{"compound": "CuPt-ordered Ga2PAs", "space_group": "R3m", "system": "(11-20) surface, 8.0 Å film", "method": "r²SCAN", "E_vac − E_VBM [eV]": 5.44}
{"compound": "ordered RbCl0.5I0.5", "space_group": "P4/mmm", "method": "PET-OMat-S+D3(BJ) (machine-learned potential)", "remark": "without LO-TO splitting", "highest optical phonon frequency at Γ [cm-1]": 114}
{"compound": "molybdenum nitride Mo2N", "space_group": "R-3m", "system": "(10-11) facet, 7.4 Å thick layer", "method": "PBEsol", "electron work function [eV]": 4.04, "experimental value": "Mo2N (phase not stated): work function = 5.33 eV"}
{"compound": "Zr-Fe compound Zr2Fe", "space_group": "I4/mcm", "method": "LDA", "density of states within about 0.4 eV of the Fermi energy [states/eV per atom]": 1.111}